DFT results

CHCHO* on Rh(100) by optB88-vdW//rev-vdW-DF2 (remark: the same calculation in rev-vdW-DF2 missed its lab check) => formation energy relative to CH4(g), H2O(g) and H2(g) 1.74 eV
V_O near the a-Al2O3/1L-WSe2 interface, site with bonds to 4 Al in the amorphous Al2O3 layer, 5.8 Å from interface 1, EF at the top of the monolayer WSe2 valence band, with respect to O2 molecules by HISS (remark: one site in one model; not checked against measurements) => ΔEf, charge state +1 5.37 eV, ΔEf, charge state 0 6.87 eV